[r²SCAN on r²SCAN+rVV10 geometries] (10-10) face of beta-Si3N4 bearing 4.5 NH2 and 4.5 NH species per square nanometre, N atom (bonded to 2 C and Hf; one of 4 alike) of intact adsorbed Hf(NMe2)4, 0.76 nm⁻² coverage: Bader charge on N in the ground state = -1.31 e, q_Bader(N) with the core hole (hole charge included) = -1.20 e, change in adsorbate Bader electron population from the ground state to the core-hole state (overestimates electron transfer) = 0.11, spread of the N 1s initial-state shifts across like atoms (highest minus lowest) = 0.26 eV
[r²SCAN on r²SCAN+rVV10 geometries] a-SiO2 (4.1 F/nm²), N atom (bonded to 3 H, and to Si of the surface; donating an H bond to F) of intact adsorbed NH3, 0.69 nm⁻² coverage (remark: one small patch, and a learned potential made the glass; the surface is metastable, as it has a lower form): Bader charge on N in the ground state = -1.30 e, q_Bader(N) with the core hole (hole charge included) = -1.45 e, change in adsorbate Bader electron population from the ground state to the core-hole state (overestimates electron transfer) = 0.14
[r²SCAN on r²SCAN+rVV10 geometries] hydroxylated monoclinic ZrO2(-111), with 4.5 bridging OH per nm², N atom (bonded to 2 C and Si, and to Zr of the surface) of intact adsorbed SiH2(NEt2)2, coverage 0.75 per nm² (remark: a bond of the surface opens): Bader charge on N in the ground state = -1.51 e, q_Bader(N) with the core hole (hole charge included) = -1.31 e, change in adsorbate Bader electron population from the ground state to the core-hole state (overestimates electron transfer) = 0.20
[r2SCAN meta-GGA] h-boron nitride, B antisite on the N site next to substitutional C on the N site, at the measured lattice, charge -1, atom: N with 3 B at 1.40 to 1.45 Å, 2.6 Å from the defect: ground-state Bader charge of N = -2.23 e, change in N Bader charge relative to the perfect crystal = -0.01 e
[r²SCAN on r²SCAN+rVV10 geometries] clean TiN(100), surface N atom (bonded to 5 Ti, and to B of the adsorbate; 0.1 Å above the adsorbate-free surface's top heavy atom) beside intact adsorbed BMe3, 0.86 nm⁻² coverage: Bader charge on N in the ground state = -1.89 e, q_Bader(N) with the core hole (hole charge included) = -1.55 e
[r²SCAN on r²SCAN+rVV10 geometries] hydroxylated monoclinic HfO2 (-111) facet with 2.3 terminal OH and 2.3 μ-OH groups per nm², N atom (in C9H23HfN3; bonded to 2 C and Hf, and to Hf of the surface; one of 2 alike) of the adsorbed product of the step O-Hf(NEtMe)3* + O → O-Hf(NEtMe)2(NMeCHMe)* + OH (earlier: Hf(NEtMe)4 binds at O-H and loses NEtMe as HNEtMe), 0.76 nm⁻² coverage (remark: the product may have lower forms): Bader charge on N in the ground state = -1.30 e, q_Bader(N) with the core hole (hole charge included) = -1.21 e, change in adsorbate Bader electron population from the ground state to the core-hole state (overestimates electron transfer) = 0.20, spread of the N 1s initial-state shifts across like atoms (highest minus lowest) = 0.12 eV
[r²SCAN on r²SCAN+rVV10 geometries] Ru(0001) slab with H adatoms in threefold fcc sites at full monolayer coverage, N atom (in C12H31MoN4, which has no bond to the surface; bonded to H, 2 C and Mo) of reacted Mo(NtBu)2(NMe2)2 (turned into C12H31MoN4 (with H from the slab, with no bond to the surface)), 0.63 nm⁻² coverage (remark: other products may be lower): Bader charge on N in the ground state = -1.22 e
[r²SCAN on r²SCAN+rVV10 geometries] clean AlN(10-10), surface N atom (bonded to 3 Al, and to Hf of the adsorbate; 0.2 Å above the adsorbate-free surface's top heavy atom) beside reacted Hf(NEtMe)4 (split into C9H24HfN3 (on Al and N) and C3H8N (on Al)), 0.59 nm⁻² coverage (remark: other products may be lower): Bader charge on N in the ground state = -2.22 e, q_Bader(N) with the core hole (hole charge included) = -1.69 e
[r²SCAN on r²SCAN+rVV10 geometries] bare GaN(10-10), N atom (bonded to N and O) of intact adsorbed N2O, coverage 1.01 per nm² (remark: less sure, as electrons probably drifted into a level that the hole pulls down): q_Bader(N) with the core hole (hole charge included) = -0.16 e, change in adsorbate Bader electron population from the ground state to the core-hole state (overestimates electron transfer) = 0.52
[r²SCAN on r²SCAN+rVV10 geometries] Si(100)-(2×1) slab with one NH2 at the same end of every dimer in a row and one H at the opposite end, surface N atom (bonded to 2 H and Si, and to Al of the adsorbate; donating an H bond to N; level with the adsorbate-free surface's top heavy atom) beside intact adsorbed AlMe2(OiPr), 0.85 nm⁻² coverage: Bader charge on N in the ground state = -1.71 e, q_Bader(N) with the core hole (hole charge included) = -1.48 e